When IrCuAl2 (space group P4/mmm) is calculated with PBE, the V/N is 13.6 Å^3/atom.
We ran PBE on ZnMgO$_{2}$ (space group P4/mmm) (-2.4% uniaxial deformation along [110]) and found that its cell parameter a is 3.017 Å, its cell length c is 4.324 Å, its theoretical density is 5.135 g/cc, its mean nearest-neighbor separation is 2.098 Å, its minimum first-shell coordination distance d$_{min}$ of Zn is 2.098 Å and its distance from Zn to its farthest first-shell neighbor is 2.169 Å.